Within WC, KAgAcScSe4 (P2/m) (remark: doubtful: it includes the strain energy of another functional's geometry) is found to have a ΔE_mix vs. P2/m K2AcScSe4 and P2/m Ag2AcScSe4 of 3.083 meV per atom.